Calculated properties

rock-salt LuS in Fm-3m was studied in DFT-PBE, where its mean density of states in a window of roughly ±0.2 eV centred on EF equals 0.424 states/eV per atom and its Fermi velocity averaged over the Fermi surface equals 9.082 10⁵ m/s.
Within PBE+D3(BJ), NbWS2Se2 in P-6m2 is found to have a mean density of states in a window of roughly ±0.2 eV centred on EF of 0.473 states/eV per atom.
Within PBE+D4, AlGa3PAs3 in R3m (+1% biaxial strain in the (0001) plane) is found to have a reciprocal of the direction-averaged inverse hole effective mass of 0.140 mₑ.
Within DFT-PBE, ZnMgCd2Te4 in C2 is found to have an a-axis length of 9.167 angstrom, a b of 12.95 angstrom, a cell length c of 6.482 angstrom, a theoretical density of 5.037 g/cc and a mean nearest-neighbour distance of 2.748 angstrom.
Co3Ru2Ta in P3m1 was studied in MACE-MPA-0 (machine-learned potential), where its bulk elastic modulus equals 214 GPa.
Within PW91, Zn4CdSnO6 in R3 (remark: doubtful: it includes the strain energy of another functional's geometry) is found to have a heat of formation of -1.3 eV atom⁻¹.
LiBGeO4 in I-4 (+4.5% shear strain between [110] and [001]) was studied in HSE06@PBE, where its calculated lowest direct band-gap energy E_dir equals 6.651 eV.
Within PBE+D3(BJ), Mo3ZrS8 in P-6m2 is found to have a mean density of states in a window of roughly ±0.4 eV centred on EF of 0.128 states/eV per atom.